Calculated properties

* an NbOI2-type monolayer of NbOBr2, at -2% strain along the halogen-bridged axis with the other axis held, uniform polarization reversal at fixed lattice, s is the path length over all atoms: r²SCAN+rVV10 (remark: not checked against measurements) energy relative to the start at s = 0.04 Å 3.3 meV per 8-atom cell, energy relative to the start at s = 0.09 Å 11.2 meV per 8-atom cell, energy relative to the start at s = 0.14 Å 17.5 meV per 8-atom cell, energy relative to the start at s = 0.2 Å 11.5 meV per 8-atom cell, energy relative to the start at s = 0.25 Å 8.5 meV per 8-atom cell